TiMo2Ru3 (P4/mmm, #123) | PBEsol | volume 14 Å³/atom